Calculated properties

Q: What does r2SCAN give for TaNbNi (Fmmm)?
A: The heat of formation is -0.2 eV/atom.

Task: estimate the HSE06 result for Cs3Bi3Te2SSe3 (Cm).
Answer: heat of formation -0.8 eV/atom

Task: estimate the PBEsol result for CoCu2SiSe4 (I-42m) (remark: not the ground state).
Answer: heat of formation -0.2 eV/atom

Q: What does vdW-DF3-opt2 give for rhombohedral In2ZrN2 (R-3m)?
A: The heat of formation is -0.7 eV/atom.